Simulation summary

Ta2MoCB2 (space group Pm) by AM05 (remark: doubtful: it includes the strain energy of another functional's geometry) -> E_form -0.31 eV/atom
Co4CdInGe4 (space group C2/m) by HSE06 hybrid DFT -> E_form 0.24 eV/atom
YGe3 (space group Pm-3m, cubic) by PET-OMAD-S (machine-learned potential) -> E_form -0.48 eV/atom
Na2TiCrS4 (space group P2/m) by optB88-vdW (remark: doubtful: it includes the strain energy of another functional's geometry) -> E_form -1.33 eV/atom
HfNbC2 (space group P-6m2, hexagonal) by HSE06 hybrid DFT -> E_form -0.64 eV/atom
Zn3SnTe4 (space group I-42m) by HSE06 hybrid DFT -> E_form -0.39 eV/atom
BeTe (space group P42/mnm, tetragonal) by r2SCAN meta-GGA -> E_form -0.40 eV/atom
RbKCl2 (space group Fm-3m) by SOGGA -> E_form -1.89 eV/atom
MgHgZn3S3Te2 (space group Cm, monoclinic) by DFT (PBEsol) -> E_form -0.61 eV/atom
Cs2Na2Mg4SbAs3 (space group I4mm, tetragonal) by r2SCAN meta-GGA -> E_form -0.76 eV/atom
Zn2SnS4 (space group I-42m, tetragonal) by SG4 -> E_form -0.55 eV/atom
BaAuGa3 (space group I4mm, tetragonal) by r2SCAN-L -> E_form -0.55 eV/atom
K2BaMo2O8 (space group R-3m, rhombohedral) by HSE06 hybrid DFT -> E_form -2.33 eV/atom
CsRbNa2Se2 (space group P4mm, tetragonal) by PET-MAD-S 1.6 (machine-learned potential) -> E_form -1.32 eV/atom
MgY2Li (space group P4mm, tetragonal) by AM05 -> E_form 0.02 eV/atom
LuTi2Al2Ga2 (space group Imm2, orthorhombic) by PET-OMAD-S (machine-learned potential) -> E_form -0.48 eV/atom